DFT results

DFT-r2SCAN run on GdCo12B6 (gadolinium cobalt boride) (space group No. 166), 155Gd Mössbauer resonance finished: Gd isomer shift relative to the SmPd3 source = 0.48 mm/s, quadrupole coupling eQV_zz at the Gd site = -1.30 mm/s, electric field gradient V_zz at Gd = -2.96 ×10²¹ V/m², asymmetry parameter of the electric field gradient at Gd = 0.00